Calculated properties

C4NbTa3 in Pm-3m by DFT-PBEsol (remark: doubtful: it includes the strain energy of another functional's geometry) -> E_mix (ref. TaC and NbC, both Fm-3m) -2.359 meV per atom